Simulation summary

formula	symmetry	theory	result
Pb2HIO6	P1	DFT-r2SCAN	quadrupole coupling size (I) 125 MHz; highest NQR line (I) 36.9 MHz
Pd2CuGa	I4/mmm	DFT-r2SCAN	quadrupole coupling size (Cu) 10.4 MHz; highest NQR line (Cu) 5.18 MHz; field gradient Vzz (Ga) -2.48 ×10²¹ V/m²; field gradient's asymmetry (Ga) 0.00; quadrupole coupling size (Ga) 10.3 MHz; highest NQR line (Ga) 5.13 MHz
Ac3Ta2N5S2	I4/mmm	DFT-r2SCAN	quadrupole coupling size (S) 5.14 MHz; highest NQR line (S) 2.57 MHz
Br6 Cs1 Li1 Zn2	C2/c, #15	r2SCAN+rVV10	quadrupole coupling size (Li) 0.126 MHz; highest NQR line (Li) 0.066 MHz; field gradient Vzz (Zn) 4.90 ×10²¹ V/m²; field gradient's asymmetry (Zn) 1; quadrupole coupling size (Zn) 14.5 MHz; highest NQR line (Zn) 3.82 MHz